BeZrIrAl [P42/mmc, No. 131] by PET-OMat-S (machine-learned potential) => E − E(F-43m ordering) 126.5 meV/atom
Ir7RhNi2 [P3m1, No. 156], -3% uniaxial strain along [0001] by HSE06 => strain energy 17.23 meV/atom, longitudinal stress in uniaxial tension (+) or compression (−) -13.43 GPa
CrSn4C5 [P3m1] by r2SCAN => E_form 0.72 eV per atom
SnMo3Se6Te2 [P3m1, No. 156], at 4.5 GPa by LAK => electronic density of states near the Fermi level (within about 0.4 eV) 0.537 states/eV per atom